First-principles data

crystal	space group	system	functional	remark	result
CaKSbBr2Cl4	C2	-	r2SCAN+rVV10	-	formation energy -1.8 eV per atom
Al2Ga2BP5	R3m	R3m order with 29% unlike pairs	PBEsol	-	volume 19 Å³ per atom
MnCu5As (manganese copper arsenide)	P4/mmm	at 10 GPa	r2SCAN	-	magnetic moment 0.6 μB per atom
Mo-V compound Mo3V2	P4/mmm	-	SevenNet-l3i5 (machine-learned potential)	-	lowest optical phonon at the zone centre (negative if imaginary) 46.91 cm⁻¹
MoSTe	Imma	-	r2SCAN	-	volume 21 Å³ per atom
Cu-Hg-Zn compound Cu3HgZn	C2/c	-	r2SCAN+SOC	-	density of states within about 0.2 eV of the Fermi level 0.257 states/eV per atom
LaBiS (lanthanum bismuth sulfide)	P4/nmm	-1.6% biaxial strain parallel to (001)	PBEsol	doubtful: the k-mesh, or the interpolation on it, may be too coarse	density of states within about 0.2 eV of the Fermi level 0.119 states/eV per atom
Si	R-3m	-	WC	-	density of states within about 0.2 eV of the Fermi level 0.415 states/eV per atom
CrGaInScO6	R3	-	PBE0	-	volume 11 Å³ per atom
PbSeS	P4/mbm	-	HSE06	-	calculated smallest direct gap 1.010 eV
Gd3SnO (gadolinium tin oxide)	Pm-3m	-	PBEsol	-	volume 22 Å³ per atom
Hf2VNiSi4 (hafnium vanadium nickel silicide)	Pmm2	-	MS-PBEl	-	density of states within about 0.2 eV of the Fermi level 0.492 states/eV per atom
Mn5Ge (manganese germanide)	P-62m	-	PBEsol	-	volume 11 Å³ per atom
Y-Ag-Al compound YAgAl	P-62m	-	WC	-	calculated band gap 0.0 eV
Mn4GaGe3 (manganese gallium germanide)	R3	+2.4% biaxial strain parallel to (10-10)	PBEsol+DMFT	-	largest lasting moment of a d shell in the paramagnet 1.714 μB; largest instantaneous moment of a d shell 2.521 μB; mass enhancement of the quasiparticles 3.620
SnClF3	Cmcm	at 3 GPa	rVV10	-	hole mass (harmonic mean over directions) 3.257 m_e